Computed values

NiAs-type CrSb, +2% uniaxial strain along [11-20], other dimensions held by PBE → magnetization M 1.44 μ_B/atom
BaMn2SbBi (P3m1), on the lattice of CaMn2SbBi by r2SCAN → magnetization M 0.00 μ_B/atom
Cu3Pt2Co3 (P4mm) by r2SCAN → magnetization M 0.82 μ_B/atom
CrFeHgZn (P4mm), at 8 GPa by RPBE (remark: not the ground state) → magnetization M 1.42 μ_B/atom
PdPt3Co2Si3 (Amm2) by r2SCAN → magnetization M 0.27 μ_B/atom
NiCo6Fe7 (P2/m), -1% biaxial strain in the (001) plane by PBE → magnetization M 2.20 μ_B/atom
CrZrO3 (Pnma) by HSEsol (remark: not the ground state) → magnetization M 0.80 μ_B/atom
V2S3Se, sheet, +1% biaxial strain in its plane by r2SCAN → magnetization M 0.33 μ_B/atom
Ni9Fe2Mn (Cmmm) by PBEsol → magnetization M 1.20 μ_B/atom
OsNa2Br6 (Fm-3m) by r2SCAN → magnetization M 0.22 μ_B/atom
FeCo2Ni (P-6m2) by LDA → magnetization M 1.46 μ_B/atom
Mn4Ni3Pd (Im-3m), at 8 GPa by LDA → magnetization M 0.00 μ_B/atom